{"compound": "dissociation of adsorbed CH3OH into adsorbed CH3O and H on Ir(111) at an EtCp precoverage of 1.9 nm⁻²", "system": "in-plane cell area 1.61 nm²", "method": "harmonic transition-state theory on RPBE//rev-vdW-DF2", "log10 of the backward rate constant in s⁻¹ (300 °C, per site at unit coverages)": 6.0}
{"compound": "amorphous In2O3", "system": "In atom (with a share of the trapped electrons; neighbours O at 2.12, 2.13, 2.24 and 2.57 Å; nearest metal In at 2.86 Å; 1.87 Å from the defect) at an O vacancy (charge 0; the missing O was bonded to 4 In; nearest metals In at 1.9 Å, In at 2.1 Å, In at 2.3 Å, In at 2.8 Å and In at 3.9 Å)", "method": "r²SCAN", "remark": "a learned potential made the glass; the structure isn't a minimum in HSE06; it may ionize in a larger cell", "gain of s electrons in the atom's sphere (relative to the same atom without the defect)": 0.13}
{"compound": "bare Mo(110)", "system": "Hf atom (bonded to 4 O, and to Mo of the surface) of intact adsorbed Hf(OtBu)4, coverage 0.65 per nm²", "method": "r2SCAN ΔSCF on r2SCAN+rVV10 geometries", "remark": "not checked against measurements; less sure for a transition metal in a compound", "core-level Hf 4f7/2 binding-energy shift (relative to Hf bonded to 4 O in gaseous Hf(OtBu)4, after adding the adsorbate-free surface's work function) [eV]": -1.30, "initial-state part of the Hf 4f7/2 shift (relative to Hf bonded to 4 O in gaseous Hf(OtBu)4, after adding the adsorbate-free surface's work function) [eV]": 1.57, "final-state (screening) part of the Hf 4f7/2 shift (relative to Hf bonded to 4 O in gaseous Hf(OtBu)4, after adding the adsorbate-free surface's work function) [eV]": -2.87}
{"compound": "zinc-blende gallium(III) arsenide", "system": "H interstitial neighboring a vacant As site, total spin moment of 1 μB in the -1 charge state and 0 μB in the -2 charge state", "method": "DD-r2SCAN", "remark": "one charge is never the lowest (negative U); the same atoms are lower as another defect", "transition level above valence band (-1/-2) [eV]": 1.01, "transition level below conduction band (-1/-2) [eV]": 0.34}
{"compound": "the reaction MoH2Cp2(g) + 5 SiH2I2(g) → MoSi2(s) + 2 cyclo[CH(SiI3)CHCHCHCH](g) + SiI4(g) + 6 H2(g)", "method": "ωB97M(2) with measured sublimation enthalpies and rev-vdW-DF2's formation energy of the solid", "remark": "the same calculation in ωB97M-V missed its lab check", "reaction enthalpy at 298 K [eV]": -2.09}
{"compound": "sphalerite zinc(II) selenide", "system": "H interstitial, charge state +1", "method": "r²SCAN", "remark": "such values missed their lab check, which had only other elements", "initial-state Se 3d binding-energy shift from the perfect crystal (one atom 1.5 Å from the defect's centre) [eV]": 1.26, "initial-state Zn 2p binding-energy shift from the perfect crystal (one atom 2.1 Å from the defect's centre) [eV]": 1.02, "initial-state Zn 2p binding-energy shift from the perfect crystal (mean over 3 atoms 3.2 Å from the defect's centre) [eV]": 0.48, "initial-state Se 3d binding-energy shift from the perfect crystal (one atom 3.2 Å from the defect's centre) [eV]": 0.51, "initial-state Se 3d binding-energy shift from the perfect crystal (mean over 2 atoms 3.3 Å from the defect's centre) [eV]": 0.51, "initial-state Se 3d binding-energy shift from the perfect crystal (mean over 6 atoms 4.2 Å from the defect's centre) [eV]": 0.35}
{"compound": "aqueous conversion of [NbO(C2H3O2)(OH)2(H2O)2] (octahedral, singlet, ligand bound by 1 carboxyl O) to [NbO(C2H3O2)(OH)2(H2O)] (octahedral, singlet, ligand bound by 2 carboxyl O)", "system": "balanced by liquid water; ligand, in any protonation state: acetate", "method": "ωB97M-V/SMD//B3LYP-D4 with 12 explicit outer waters and a learned potential's vibrations", "remark": "not checked against measurements; unsure by about 10 kJ/mol", "standard Gibbs energy change at 25 °C [kJ/mol]": 15.0}
{"compound": "hydroxylated bixbyite Y2O3(111) surface with a bridging OH density of 3.1 nm⁻²", "system": "reaction O-H* + O-Y(C5H5)2* → (O)2Y(C5H5)* + CpH (later ligand exchange; following O-H* + YCp3 → O-Y(C5H5)2* + CpH; the grafted Y is bonded to one O and one OH of the surface), A = 1.94 nm² per surface cell", "method": "RPBE//r2SCAN+rVV10", "remark": "r2SCAN+rVV10 missed its lab check on barriers", "activation barrier [eV]": 1.58, "reverse barrier (from the adsorbed products) [eV]": 0.26}